DFT results

Task: estimate the PBEsol ΔSCF on r2SCAN+rVV10 geometries result for a Cl atom (bonded to Si of the surface) of reacted SiCl4 (split into Cl3Si (on Si) and Cl (on Si)) on bare Si(111), with adatoms and rest atoms (2×2) (coverage 0.65 per nm²) (remark: its lab check passed, but had no case like this; the real surface's full reconstruction is left out; other products may be lower).
Answer: Cl 2p3/2 core-level binding energy (CLBE, from the surface's pre-adsorption vacuum level, aligned to one measured peak) 203.68 eV

Task: estimate the r2SCAN ΔSCF on r2SCAN+rVV10 geometries result for a Cl atom (bonded to Hf of the surface) of reacted SiMe3Cl (split into C3H9Si (on O) and Cl (on Hf)) on bare, unpassivated amorphous HfO2 (coverage 0.84 per nm²) (remark: its lab check passed, but had no case like this; one small patch, and a learned potential made the glass; other products may be lower).
Answer: Cl 2p3/2 core-level binding energy (CLBE, from the surface's pre-adsorption vacuum level, aligned to one measured peak) 203.57 eV